Computed values

Ba8Bi8AtCl39 (P1) | HSEsol | magnetic moment per atom 0.00 μB/atom
monoclinic Ba5Mg2O16Si4Sr (C2/m, monoclinic), (101) surface, alternative termination | r2SCAN meta-GGA (remark: may be polar) | surface energy σ 1.65 J m⁻²
CuGa (Pnma) | r2SCAN meta-GGA | bulk modulus B 110 GPa
rhombohedral Ba5I2O9Ru2 (R-3m, rhombohedral) | r2SCAN+rVV10 | largest atom-resolved magnetic moment 1.39 μ_B | saturation magnetic polarisation Js 0.00 T | energy by which FM order is favored over the best competing order -81 meV per magnetic atom
monoclinic CsGaTe2 (C2/c, monoclinic) | r2SCAN meta-GGA | formation energy from the elements -0.91 eV/atom
hexagonal BiPt2Sn (P-6m2, hexagonal) | r2SCAN+rVV10 | magnetic moment per atom 0.00 μB/atom
monoclinic GeOs5Ti4 (C2/m, monoclinic), (101) surface | r2SCAN meta-GGA | work function 4.69 eV
rhombohedral O2TlY (R-3m, rhombohedral) | r2SCAN+rVV10 | formation energy from the elements -2.61 eV/atom